Simulation summary

Crystal  Symmetry  System  Functional  Remark  Result
diamond cubic Si  Fd-3m  interstitial B, charge -1, C1 but nearly Cs symmetry  HSE06 at r²SCAN's lattice  -  mean bond length d_B–Si from the defect B to its 2 nearest Si atoms (64-atom host supercell, 1×1×1 k-mesh) 1.961 Å
amorphous Ta₂O₅ surface bearing 4.7 OH groups per nm²  -  reaction O-H* + MoO2Cl2 → O-MoOCl2(OH)*, 1.27 nm² cell  optB88-vdW//r²SCAN+rVV10  not checked against measurements; one patch of a glass that a learned potential made; other bonds change too; the slab has a lower form  reaction energy to the adsorbed products relative to the separated reactants (annealed surface) -1.76 eV